First-principles data

We ran r2SCAN meta-GGA on Cs$_2$ClBr (space group P4/mmm, #123) and found that its volume is 38 Å³ per atom. We ran GW (G₀W₀@LDA) on InAl$_2$P$_3$ (space group P3m1, #156) (at 6 GPa) and found that its calculated band gap is 1.7 eV.